Simulation summary

zinc-blende GaAs, Mg$_\text{Ga}$–Va$_\text{As}$ pair, q = -2; DFT-r2SCAN; net Bader charge of one arsenic atom located 4.1 Å from the centre of the defect: -0.68 e; average Bader charge of 2 Ga atoms 4.2 Å from the defect center: 0.65 e; net Bader charge of one gallium atom located 4.3 Å from the centre of the defect: 0.65 e; net Bader charge of one arsenic atom located 4.5 Å from the centre of the defect: -0.66 e; average Bader charge of 2 As atoms 4.8 Å from the defect center: -0.67 e
amorphous In-Zn-O with In:Zn = 5:1, In atom (neighbours O at 2.07, 2.08, 2.12, 2.19 and 2.28 Å; nearest metal In at 3.18 Å; 2.79 Å from the defect) at interstitial H (charge +1; as a hydroxyl; nearest metals In at 2.4 Å, In at 2.6 Å, Zn at 2.8 Å, In at 2.8 Å and In at 2.8 Å); HSE06 on r2SCAN geometries (remark: such values missed their lab check, which had only other elements; a learned potential made the glass; the sign means little, as η is near 1); C_Q(¹¹⁵In): 135 MHz; EFG asymmetry parameter η: 0.97
ordered Hf$_{0.5}$Zr$_{0.5}$O$_2$ (space group Pc, no. 7), Y$_\text{Zr}$–Va$_\text{O}$ pair, O position, neighbour shell 1 Hf + 2 Zr averaging 2.11 Å, spin moment 0 μB at q = +1, 1 μB at q = 0; DD-r2SCAN (remark: such values missed their lab check); spectral width of the emission at T = 0 K (e⁻ capture, initial q = +1): 0.52 eV
amorphous Ga-Zn-O with Ga:Zn = 1:2, Zn atom (bonded to 4 O at 1.87 to 2.16 Å), defect-free, melt-quenched sample 4; LAK on r2SCAN geometries (remark: such values missed their lab check; a learned potential made the glass); ⁶⁷Zn NMR quadrupolar coupling parameter C_Q: 29.2 MHz
HfO2 (space group Pca21), Sr on Hf's site next to Ta on Hf's site, charge 0, spin 1/2, about C1 symmetry, nucleus: Hf with 7 O at 2.01 to 2.31 Å, 2.08 Å from the atom with the most spin; DFT-HSE06 (remark: this charge is never the stable one; the electron may be partly the host's own); atomic spin population (Voronoi partitioning): -0.012 electrons; N$_s$↑ − N$_s$↓ in the atom's PAW sphere: -0.001 electrons; p-orbital spin population in the atom's PAW sphere: -0.001 electrons; d-projected spin magnetization within the atom's PAW sphere: -0.012 electrons
NbAs (space group I41md), free-standing 0.69 nm thick (100) film, 4 atomic layers, with 2.4 Cl atoms/nm² adsorbed in an ordered layer on the top face, 300 K, current along [001]; RPBE on rescaled r2SCAN geometries (remark: not checked against measurements; a slightly lower magnetic state may exist; for the clean film: a slightly lower magnetic state may exist); fraction of the adsorbate-free film's ballistic conductance along the same lattice direction: 0.666
bare β-Ga2O3(010), surface O atom (bonded to 2 Ga, and to Ge of the adsorbate; level with the adsorbate-free surface's top heavy atom) beside reacted GeH4 (split into GeH3 (on O) and H (on Ga)), coverage 0.73 per nm²; HSE06 ΔSCF on r2SCAN+rVV10 geometries (remark: its lab check passed, but had no case like this; the surface is metastable, as it has a lower form; other products may be lower); BE(O 1s) relative to E$_{vac}$ of the surface prior to adsorption (single-line experimental calibration): 537.02 eV; O 1s BE shift from the substrate signal: 0.73 eV
amorphous Ga-Zn-O with Ga:Zn = 2:1, Ga atom (bonded to 4 O; 3.60 Å from the defect) at an O vacancy (charge +2; the missing O was bonded to 2 Ga and 1 Zn; nearest metals Ga at 2.0 Å, Ga at 2.3 Å, Zn at 2.5 Å, Ga at 3.1 Å and Ga at 3.4 Å); HSE06 on r2SCAN geometries (remark: such values missed their lab check; a learned potential made the glass; includes a lasting rearrangement of the glass); C_Q (e²qQ/h) of ⁷¹Ga: 24.9 MHz
solid Fe(C8H13SeSi)(C5H5) (C8H13SeSi has SMILES C[Si](C)(C)[Se]c1ccc[cH-]1), molecular solid, orthorhombic Pnma, 4 formula units per unit cell; r2SCAN-D4//rev-vdW-DF2 (remark: the same calculation in rev-vdW-DF2 missed its lab check on differences between like compounds; melting and decomposition are ignored; this method overstates metal-organics' vapor pressures, on average over tenfold); common logarithm of the equilibrium vapor pressure in Pa at 25 °C: 0.6; common logarithm of the equilibrium vapor pressure in Pa at 50 °C: 1.9; common logarithm of the equilibrium vapor pressure in Pa at 100 °C: 3.9; common logarithm of the equilibrium vapor pressure in Pa at 150 °C: 5.5; equilibrium sublimation temperature at p = 1 Torr: 329 K
the intermediate in the aqueous oxidation of the Si-Si bond of SiF-Si at a corner of a ten-atom cage cut from silicon and capped with H, as on a (111) face (a cluster model of silicon) by peracetic acid with HF, 3 further explicit waters, etchant at 1 mol/L, its parts already together, multistep oxidation; at this point: adduct; ωB97M-V/SMD//B3LYP-D4; Si-Si Wiberg bond order (bond to the leaving group): 0.94; charge of the central Si in Knizia's intrinsic atomic orbital scheme: 0.71 e; leaving Si atom charge (IAO): 0.19 e; Wiberg bond order of the new Si–O bond: 0.33
surface formed by adsorbing HF on bare rutile GeO$_2$(110) at an areal density of 8.4 nm⁻², removal of one surface atom as H2O(g), simulation cell with a 1.07 nm² cross-section parallel to the surface; RPBE//r2SCAN+rVV10 (remark: not checked against measurements; an upper bound; sensitive to the slab's thickness); ΔE$_{removal}$ at the most favorable site found, with any ligands drawn from the surface: 0.40 eV
amorphous Al$_2$O$_3$ on an amorphous SiO$_2$ substrate, O atom (bonded to 2 Si at 1.62 Å with an angle of 125°; 2.6 Å from the defect's centre; 1.3 Å into the amorphous SiO2 from the interface) at interstitial H (charge -1; 3.8 Å into the amorphous SiO2 from the interface) in a stack; r2SCAN ΔSCF on HSE06 geometries (remark: atoms' shifts narrowly missed their lab check; one small model of the interface; atoms move off their sites; includes this model's interface dipole); O 1s BE shift (reference: mean peak position inside the amorphous Al$_2$O$_3$, defect absent): -0.43 eV
bare tetragonal SrTiO3(001), SrO-ended, ordered monolayer of the sulfonic acid C6H6O3S (R-SO3H → RSO3* + H*, R = phenyl, H* on a surface anion), 3.3 molecules per nm², 1 per cell; rev-vdW-DF2 (remark: this kind of calculation missed its lab check); monolayer thickness d between the uppermost atoms of the uncoated substrate and of the molecules, neglecting H: 6.9 Å
the reaction Hf(NH3)Br* → Hf(NH2)Br* + H* on Hf/N-terminated HfN(100); harmonic transition-state theory on RPBE//rev-vdW-DF2 (remark: the barrier may be too low, as DFT didn't follow the whole path); decadic logarithm of the forward rate coefficient in s⁻¹ at 200 °C: 9.3; decadic logarithm of the forward rate coefficient in s⁻¹ at 300 °C: 9.8; decadic logarithm of the forward rate coefficient in s⁻¹ at 400 °C: 10.2; log10 of the reverse rate coefficient in s⁻¹ per surface site at 300 °C, for unit coverages of the reacting species: -4.0
aq. H$_2$O$_2$ oxidation of Al(OH)$_2$(H$_2$O)-SbH$_2$ (Al-Sb bond, AlSb cluster model), stepwise oxidation mechanism, 3 additional explicit waters, etchant concentration 1 mol/L; ωB97M-V/SMD//B3LYP-D4 (remark: this method missed its lab check; includes the metal's uptake of water; the metal may hold too few waters); free energy of the hydrogen-transfer transition state TS2 with respect to the isolated reactants at 25 °C: 24.4 kJ mol⁻¹; relative Gibbs free energy G$_{rel}$ of TS3 versus separated reactants, Sb-O formation, Al-Sb and O-O bond breaking and H transfer, 25 °C: 35.6 kJ mol⁻¹
CH$_3$OH on Cp-precovered Rh(111) (1.9 Cp/nm²), 1.57 nm² of surface per periodic cell; rev-vdW-DF2 (remark: this method missed its lab check on clean surfaces); E$_{ads}$ (negative if bound): -0.54 eV
wurtzite AlN (space group P63mc), Ti on Al's site, charge -1, spin 1, about C3v symmetry, nucleus: Al with 4 N at 1.83 to 1.90 Å, 3.15 Å from the atom with the most spin, mean of 6 alike; PBEsol on HSE06 geometries; quadrupole coupling constant C$_Q$(²⁷Al): -3.81 MHz; atomic spin population (Voronoi partitioning): 0.014 electrons
tetragonal BaTiO$_3$ (space group P4mm, no. 99), Au$_\text{Ba}$ center; DFT-r2SCAN (remark: the perfect host is probably unstable at 0 K; this charge state isn't settled); Bader charge of the Au atom in charge state +3: 1.15 e
the gas-phase protolysis ZrCl4 + (CH3)2NNH2 → Zr(CH3N(CH3)NH)Cl3 + HCl; transition-state theory with Eckart tunneling on PBE0-D3(BJ)//ωB97X-D3(BJ) (remark: the same calculation in ωB97M-V missed its lab check on rates); common logarithm of the high-pressure limiting rate coefficient in cm³ molecule⁻¹ s⁻¹ at 100 °C: -16.1; common logarithm of the high-pressure limiting rate coefficient in cm³ molecule⁻¹ s⁻¹ at 200 °C: -15.8; common logarithm of the high-pressure limiting rate coefficient in cm³ molecule⁻¹ s⁻¹ at 300 °C: -15.6; common logarithm of the high-pressure limiting rate coefficient in cm³ molecule⁻¹ s⁻¹ at 400 °C: -15.4
CuAu-I ordered In$_{0.5}$Ga$_{0.5}$As (space group P$\bar{4}$m2, no. 115), Te$_\text{As}$ center, In and Ga in alternate (001) planes (the real alloy is mostly random), charge +1, atom: In with 3 As at 2.60 to 2.61 Å and 1 Te at 2.85 Å, 2.9 Å from the defect; DFT-r2SCAN; net Bader charge on In in the ground state: 0.70 e; Δq$_{Bader}$(In) relative to the pristine bulk: -0.01 e
hexagonal SiC (space group P6$_3$mc, no. 186), C_i at the Si core of the vacancy-type Frank partial, 4H polytype, b = 1/4[0001], line direction ⟨11-20⟩, fault plane (0001), lowest-energy core found, one defect every 12.3 Å along the line; DFT-r2SCAN; distance of the lowest-energy site from the dislocation core centre, charge state 0: 1.5 Å; excess Voronoi cell volume in the defect-free core at its preferred segregation site (charge state 0): 9.1 %
baddeleyite (ZrO$_2$), Zr-site vanadium, charge +2, spin 1/2, about C1 symmetry, nucleus: O with 4 Zr at 2.15 to 2.30 Å, 2.54 Å from the atom with the most spin; DFT-HSE06 (remark: a lower, rearranged state exists); ¹⁷O A-tensor eigenvalue of smallest magnitude: -1.01 MHz; ¹⁷O principal hyperfine coupling constant (middle by magnitude): -1.09 MHz; ¹⁷O HFC principal value A$_{ii}$ (greatest in magnitude): -12.0 MHz; core spin-polarisation contribution to A$_{iso}$(¹⁷O): 2.74 MHz
reaction 1/2 [CoCl2]2(g) + 1/3 B2H6(g) → Co(s) + 2/3 BCl3(g) + H2(g); RPBE//rev-vdW-DF2 (remark: this method missed its lab check, putting depositions too far uphill); reaction energy (electronic): -1.18 eV; reaction free energy at 200 °C with each gas at 1 bar: -1.58 eV; reaction free energy at 300 °C with each gas at 1 bar: -1.64 eV; reaction free energy at 400 °C with each gas at 1 bar: -1.70 eV
polar orthorhombic (Pca21) ZrO2 with Sr on 3.12% of the cation sites and W on 3.12% of the cation sites, stress-free, one quasi-random Zr30SrWO64 cell, uniform polarization reversal through the tetragonal structure; r2SCAN+rVV10; average displacement of the anions with respect to the cations: 0.568 Å; path-averaged dynamical charge of the anion: -1.97 e